[DFT (PBEsol)] Y₂TeSe (P4mm, no. 99), at the lattice parameters of In₂TeSe: in-plane ρλ product = 14.81 10⁻¹⁶ Ω m², ρλ along the c-axis = 22.93 10⁻¹⁶ Ω m²
[DFT (PBEsol)] Hf2Zr2C (P-3m1): in-plane ρλ product = 14.70 10⁻¹⁶ Ω m², ρλ along the c-axis = 22.63 10⁻¹⁶ Ω m², Voigt-Reuss-Hill Poisson ratio ν_VRH = 0.279, longitudinal sound velocity v_l (polycrystalline) = 4.570 km s⁻¹, transverse wave speed c_T in a polycrystalline solid = 2.529 km s⁻¹, elastic-constant Debye temperature T_D = 316.8 K
[DFT (PBEsol)] Zr₄ZnSn (I422, no. 97): in-plane ρλ product = 21.16 10⁻¹⁶ Ω m², ρλ along the c-axis = 10.35 10⁻¹⁶ Ω m², Voigt-Reuss-Hill Poisson ratio ν_VRH = 0.303, longitudinal sound velocity v_l (polycrystalline) = 4.947 km s⁻¹, transverse wave speed c_T in a polycrystalline solid = 2.631 km s⁻¹, elastic-constant Debye temperature T_D = 317.8 K
[r2SCAN meta-GGA] ZrVMo (P3m1, no. 156): in-plane ρλ product = 10.15 10⁻¹⁶ Ω m², ρλ along the c-axis = 6.193 10⁻¹⁶ Ω m²
[DFT (PBEsol)] BaMgGa₃ (I-4m2, no. 119): in-plane ρλ product = 18.51 10⁻¹⁶ Ω m², ρλ along the c-axis = 24.48 10⁻¹⁶ Ω m², Voigt-Reuss-Hill Poisson ratio ν_VRH = 0.218, longitudinal sound velocity v_l (polycrystalline) = 4.139 km s⁻¹, transverse wave speed c_T in a polycrystalline solid = 2.486 km s⁻¹, elastic-constant Debye temperature T_D = 287.8 K
[DFT (PBEsol)] TaW₂Mo₃ (P4/mmm, no. 123): in-plane ρλ product = 7.875 10⁻¹⁶ Ω m², ρλ along the c-axis = 8.025 10⁻¹⁶ Ω m², Voigt-Reuss-Hill Poisson ratio ν_VRH = 0.297, longitudinal sound velocity v_l (polycrystalline) = 5.612 km s⁻¹, transverse wave speed c_T in a polycrystalline solid = 3.017 km s⁻¹, elastic-constant Debye temperature T_D = 399.9 K
[DFT (PBEsol)] V₃Mo₂ (I4/mmm, no. 139): in-plane ρλ product = 5.165 10⁻¹⁶ Ω m², ρλ along the c-axis = 7.017 10⁻¹⁶ Ω m², Voigt-Reuss-Hill Poisson ratio ν_VRH = 0.389, longitudinal sound velocity v_l (polycrystalline) = 6.056 km s⁻¹, transverse wave speed c_T in a polycrystalline solid = 2.583 km s⁻¹, elastic-constant Debye temperature T_D = 362.5 K
[DFT (PBEsol)] Zr₂Ge (P4/nmm, no. 129): in-plane ρλ product = 16.30 10⁻¹⁶ Ω m², ρλ along the c-axis = 17.36 10⁻¹⁶ Ω m², Voigt-Reuss-Hill Poisson ratio ν_VRH = 0.288
[DFT (PBEsol)] Co₂TaSi₂ (I4/mmm, no. 139): in-plane ρλ product = 16.10 10⁻¹⁶ Ω m², ρλ along the c-axis = 7.655 10⁻¹⁶ Ω m², Voigt-Reuss-Hill Poisson ratio ν_VRH = 0.284, longitudinal sound velocity v_l (polycrystalline) = 6.398 km s⁻¹, transverse wave speed c_T in a polycrystalline solid = 3.513 km s⁻¹, elastic-constant Debye temperature T_D = 503.9 K
[DFT (PBEsol)] ScHf₂Cu₃ (P4/mmm, no. 123): in-plane ρλ product = 7.838 10⁻¹⁶ Ω m², ρλ along the c-axis = 11.97 10⁻¹⁶ Ω m², Voigt-Reuss-Hill Poisson ratio ν_VRH = 0.374
[r2SCAN meta-GGA] ZrZn₂Ga (I4/mmm, no. 139), at the lattice parameters of ZrAu₂Ga: in-plane ρλ product = 13.04 10⁻¹⁶ Ω m², ρλ along the c-axis = 9.394 10⁻¹⁶ Ω m²
[r2SCAN meta-GGA] Y₂MgAl (P4/mmm, no. 123), at the lattice parameters of Y₂ZnAl: in-plane ρλ product = 22.52 10⁻¹⁶ Ω m², ρλ along the c-axis = 23.20 10⁻¹⁶ Ω m²
[r2SCAN meta-GGA] SrCa2Zn (P4mm): in-plane ρλ product = 17.99 10⁻¹⁶ Ω m², ρλ along the c-axis = 15.32 10⁻¹⁶ Ω m²
[DFT (PBEsol)] AgIrZn₂ (I-4m2, no. 119), at the lattice parameters of MgIrZn₂: in-plane ρλ product = 12.38 10⁻¹⁶ Ω m², ρλ along the c-axis = 7.775 10⁻¹⁶ Ω m²
[DFT (PBEsol)] Cu₃Te₂ (P-3m1, no. 164): in-plane ρλ product = 14.08 10⁻¹⁶ Ω m², ρλ along the c-axis = 24.95 10⁻¹⁶ Ω m², Voigt-Reuss-Hill Poisson ratio ν_VRH = 0.365, longitudinal sound velocity v_l (polycrystalline) = 3.827 km s⁻¹, transverse wave speed c_T in a polycrystalline solid = 1.763 km s⁻¹, elastic-constant Debye temperature T_D = 222.4 K
[DFT (PBEsol)] BaAl₃Si (I4mm, no. 107): in-plane ρλ product = 15.77 10⁻¹⁶ Ω m², ρλ along the c-axis = 27.26 10⁻¹⁶ Ω m², Voigt-Reuss-Hill Poisson ratio ν_VRH = 0.255, longitudinal sound velocity v_l (polycrystalline) = 5.323 km s⁻¹, transverse wave speed c_T in a polycrystalline solid = 3.051 km s⁻¹, elastic-constant Debye temperature T_D = 361.0 K
[DFT (PBEsol)] In₂NAs (R3m, no. 160), at the lattice parameters of In₂NP: in-plane ρλ product = 42.50 10⁻¹⁶ Ω m², ρλ along the c-axis = 98.12 10⁻¹⁶ Ω m²
[DFT (PBEsol)] YCu₂Ga₃ (P6/mmm, no. 191): in-plane ρλ product = 14.33 10⁻¹⁶ Ω m², ρλ along the c-axis = 15.97 10⁻¹⁶ Ω m², Voigt-Reuss-Hill Poisson ratio ν_VRH = 0.278, longitudinal sound velocity v_l (polycrystalline) = 4.892 km s⁻¹, transverse wave speed c_T in a polycrystalline solid = 2.714 km s⁻¹, elastic-constant Debye temperature T_D = 358.1 K
[r2SCAN meta-GGA] MoVN (P3m1, no. 156), at the lattice parameters of TiVN: in-plane ρλ product = 6.109 10⁻¹⁶ Ω m², ρλ along the c-axis = 5.163 10⁻¹⁶ Ω m²
[DFT (PBEsol)] Zr2RuAl3 (R-3m): in-plane ρλ product = 16.22 10⁻¹⁶ Ω m², ρλ along the c-axis = 10.40 10⁻¹⁶ Ω m², Voigt-Reuss-Hill Poisson ratio ν_VRH = 0.271, longitudinal sound velocity v_l (polycrystalline) = 6.442 km s⁻¹, transverse wave speed c_T in a polycrystalline solid = 3.611 km s⁻¹, elastic-constant Debye temperature T_D = 467.4 K
[DFT (PBEsol)] LaSn₂ (P-3m1, no. 164), at the lattice parameters of SrSn₂: in-plane ρλ product = 11.56 10⁻¹⁶ Ω m², ρλ along the c-axis = 13.27 10⁻¹⁶ Ω m²
[r2SCAN meta-GGA] CaCdYZn (P4mm, no. 99): in-plane ρλ product = 11.72 10⁻¹⁶ Ω m², ρλ along the c-axis = 24.67 10⁻¹⁶ Ω m²
[DFT (PBEsol)] LaIrPt (P-6m2, no. 187), at the lattice parameters of LaIrNi: in-plane ρλ product = 35.31 10⁻¹⁶ Ω m², ρλ along the c-axis = 54.62 10⁻¹⁶ Ω m²
[DFT (PBEsol)] ZrHf₂Ru₃ (P4/mmm, no. 123): in-plane ρλ product = 18.55 10⁻¹⁶ Ω m², ρλ along the c-axis = 20.35 10⁻¹⁶ Ω m², Voigt-Reuss-Hill Poisson ratio ν_VRH = 0.300, longitudinal sound velocity v_l (polycrystalline) = 5.183 km s⁻¹, transverse wave speed c_T in a polycrystalline solid = 2.773 km s⁻¹, elastic-constant Debye temperature T_D = 361.1 K
[r2SCAN meta-GGA] VZn₂Ga (P4/mmm, no. 123): in-plane ρλ product = 17.27 10⁻¹⁶ Ω m², ρλ along the c-axis = 17.74 10⁻¹⁶ Ω m²
[r2SCAN meta-GGA] Pd₂AgAl (P4/mmm, no. 123): in-plane ρλ product = 11.88 10⁻¹⁶ Ω m², ρλ along the c-axis = 9.090 10⁻¹⁶ Ω m²
[r2SCAN meta-GGA] HfW (P4/nmm, no. 129): in-plane ρλ product = 6.219 10⁻¹⁶ Ω m², ρλ along the c-axis = 14.17 10⁻¹⁶ Ω m²
[r2SCAN meta-GGA] Li (lithium) (Im-3m, no. 229), uniaxial [001] strain of +2.4%, laterally clamped: in-plane ρλ product = 9.803 10⁻¹⁶ Ω m², ρλ along the c-axis = 9.807 10⁻¹⁶ Ω m², strain energy E_s = 0.385 meV atom⁻¹, tension-positive uniaxial stress = 0.272 GPa
[r2SCAN meta-GGA] NbSn₂ (I4/mmm, no. 139): in-plane ρλ product = 15.37 10⁻¹⁶ Ω m², ρλ along the c-axis = 22.41 10⁻¹⁶ Ω m²
[DFT (PBEsol)] Mo₂Ru (I4/mmm, no. 139), at the lattice parameters of Ta₂Ru: in-plane ρλ product = 4.921 10⁻¹⁶ Ω m²
[DFT (PBEsol)] Hf₄SeS (P-6m2, no. 187): in-plane ρλ product = 21.55 10⁻¹⁶ Ω m², ρλ along the c-axis = 41.66 10⁻¹⁶ Ω m², Voigt-Reuss-Hill Poisson ratio ν_VRH = 0.257, longitudinal sound velocity v_l (polycrystalline) = 4.519 km s⁻¹, transverse wave speed c_T in a polycrystalline solid = 2.583 km s⁻¹, elastic-constant Debye temperature T_D = 317.2 K
[DFT (PBEsol)] SrLaPt₂Ga₂ (P-3m1, no. 164): in-plane ρλ product = 12.93 10⁻¹⁶ Ω m², ρλ along the c-axis = 17.76 10⁻¹⁶ Ω m², Voigt-Reuss-Hill Poisson ratio ν_VRH = 0.372, longitudinal sound velocity v_l (polycrystalline) = 3.380 km s⁻¹, transverse wave speed c_T in a polycrystalline solid = 1.525 km s⁻¹, elastic-constant Debye temperature T_D = 180.7 K